GGA-PBE run on In3N2As in Imm2 (remark: doubtful: it includes the strain energy of another functional's geometry) finished: formation energy = 0.12 eV per atom
r²SCAN run on ordered Mg0.5Zn0.5HfO3 in No. 146, (0001)-plane biaxial strain: -2.4% finished: theoretical Eg^dir = 5.281 eV
r²SCAN run on Sb2SnTe4, sheet, +0.75% equibiaxial in-plane strain finished: theoretical Eg^dir = 0.899 eV
MACE-MPA-0 (machine-learned potential) run on ordered Ga0.75In0.25Sb in No. 8 (remark: without LO-TO splitting) finished: ω_max(Γ) = 199 1/cm
PET-OMat-S (machine-learned potential) run on ordered CdSe0.5Te0.5 in No. 115 finished: energy relative to the R3m phase = -4.42 meV atom⁻¹
PET-OMat-S (machine-learned potential) run on AgB2NaTe4 in No. 97 (remark: without LO-TO splitting) finished: ω_max(Γ) = 608 1/cm
AM05 run on GeSiTaTi in No. 47 finished: density of states N(E) averaged over approximately EF ± 0.2 eV = 0.534 states/eV per atom
GW (G0W0@PBE) run on Ge3SiO8 in Cmmm finished: theoretical band gap = 4.55 eV
HSE06@PBE run on beta-BLuO3, (0001)-plane biaxial strain: -1% finished: theoretical band gap = 7.02 eV
GGA-PBEsol run on AlIn2P3 in No. 119 finished: Voigt–Reuss–Hill shear modulus = 36.01 GPa, Hill Young's modulus EH = 92.80 GPa, second-order elastic constant C11 = 129.9 GPa, second-order elastic constant C12 = 33.72 GPa, second-order elastic constant C13 = 57.20 GPa
PET-MAD-S 1.6 (machine-learned potential) run on Pb6S5Se in P-6m2 finished: formation energy = -0.57 eV per atom
PBEsol+D3(BJ) run on rhombohedral I3Sb finished: hole effective mass mh* harmonically averaged over directions = 1.553 m0
r2SCAN+rVV10 run on Sr2TiNbO6 in P4/mmm finished: density of states N(E) averaged over approximately EF ± 0.2 eV = 0.193 states/eV per atom
GGA-PBE run on CoF3 in No. 167 (remark: doubtful) finished: net spin moment = 0.69 μ_B/atom
PET-OMAD-S (machine-learned potential) run on CSi3 in No. 115, 9 GPa (remark: without LO-TO splitting) finished: ω_max(Γ) = 724 1/cm
GGA-PBE run on ordered Hf0.4Zr0.6S2, sheet, +2.4% equibiaxial in-plane strain finished: electron affinity (EA) = 5.14 eV